According to DFT-LDA, Sr-substituted polar orthorhombic HfO₂ with Sr on 3.12% of cation sites, having compensating vacancies on 1.56% and uncompensated vacancies on 1.56% of its O sites (zero stress, single Hf₃₁SrO₆₂ SQS, homogeneous polarization switching via the tetragonal phase) (remark: the same calculation in r2SCAN+rVV10 missed its lab check; the tetragonal structure is distorted; real films switch at far lower fields) has an intrinsic Ec from the steepest slope of the path (forward) of 18.1 MV/cm and an Ec (intrinsic, max. path slope, backward) of 14.7 MV/cm.

At the ωB97M-V/SMD//B3LYP-D4 level, Hf–N bond breaking by HF₂⁻(aq) in the HfF₃-NHHf(OH)₃ cluster model of an oxidized Hf nitride surface (3 extra explicit H2O, [etchant] = 1 M, incoming ligand coordinates to the metal first) (remark: this method missed its lab check; includes the metal's uptake of water; the metal may hold too few waters; forms with a further bridge, which can be much lower, were left out) shows a ΔGPC relative to isolated reactants (T = 25 °C) of -336.9 kJ/mol.

According to BEEF-vdW on rev-vdW-DF2 geometries, an ordered monolayer of the phosphonic acid C4H11O3P (R-PO(OH)2 → RPO3H* + ½ H2, R = butyl) on bare tetragonal W2N(001), of the β-Mo2N type (3.64 molecules per nm², 2 per cell) (remark: not checked against measurements; the uncoated surface has a lower, rebuilt form) has a ΔE_rxn per molecule (vs uncoated surface + gas, negative if favourable) of -3.26 eV.

According to RPBE on rescaled rev-vdW-DF2 geometries, N migration (outward) at ScSi(010) (Sc termination) (c < a < b setting, N overlayer of 5.2 nm⁻² (3/cell), least-bound adatom moving from its lowest-energy site at 2.15–4.3 Å depth to its lowest-energy site at ≤ 2.15 Å, the rest remaining on the surface) (remark: not checked against measurements) has a ZPE-uncorrected overall barrier of 1.17 eV.